We ran GFN1-xTB (tight binding) on orthorhombic ordered Zr0.25Ti0.75O2 in Cmmm (+4.5% shear, axes [100] and [010]) and found that its hole effective mass mh* harmonically averaged over directions is 0.889 m₀, its energy difference ΔE with respect to the unstrained lattice is 2.487 meV per atom and its tangential stress is 1.890 GPa.